crystal  case  theory  remark  log10 of the rate constant of crossing the barrier in s⁻¹ (from the adsorbed state, 300 °C)  log10 of the rate constant of crossing the barrier in s⁻¹ (from the adsorbed state, 400 °C)
α-cristobalite SiO2(101) surface with 4.9 single silanol groups/nm²  reaction O-SiH(NMe2)2* + NH3 → O-Si(NH2)(NMe2)2* + H2 (co-reactant's ligand exchange; following O-H* + SiH(NMe2)3 → O-SiH(NMe2)2* + HNMe2; the grafted Si is bonded to one O of the surface), simulation box cross-sectional area: 1.63 nm2  transition-state theory on RPBE//r2SCAN+rVV10  r2SCAN+rVV10 missed its lab check on barriers; a higher saddle may lie on the way  -4.0  -1.8